Calculated properties

Q: What does HSE06-D3(BJ)//r²SCAN+rVV10 give for the reaction O-H* + Ti(NEtMe)4 → O-Ti(NEtMe)3* + HNEtMe (first ligand exchange) on (101) face of α-cristobalite (SiO2) bearing 4.9 single silanols (≡Si–OH) per square nanometre (1.63 nm² cell) (remark: r2SCAN+rVV10 missed its lab check on barriers; a higher saddle may lie on the way; the saddle covers only a later part of the step; the saddle covers only part of the step)?
A: The reverse energy barrier from the product state before desorption is 0.54 eV.

Task: estimate the rev-vdW-DF2//r²SCAN+rVV10 result for the etch step (*Si)SiCl3 + HCl(g) → *SiH + SiCl4(g) (HCl breaking the last Si-Si back bond; once the site has reacted with 2 HCl) on Cl-terminated Si0.5Ge0.5(100)-(2×1) with one Cl per dimer atom (at the Si that starts bonded to Cl at 2.04, Cl at 2.04, Cl at 2.04 and Si at 2.38 Å, whose 2.38 Å bond breaks, 1.22 nm² cell) (remark: r2SCAN+rVV10 missed its lab check on barriers; a higher saddle may lie on the way; a lower path may exist; includes the strain of a crowded layer; may include the relief of strain in an etched pit; one random arrangement of the alloy).
Answer: backward activation energy E_a,b (adsorbed products as reference) 3.01 eV